First-principles data

crystal & symmetry & functional & remark & energy of mixing ΔE$_{mix}$ (reference states: SrGa$_{4}$ and SrMg$_{4}$, both in space group I4/mmm) [meV per atom] \\
\hline
SrMg$_{3}$Ga & Cmcm, orthorhombic & r2SCAN+D3(BJ) & doubtful: it includes the strain energy of another functional's geometry & -76.75 \\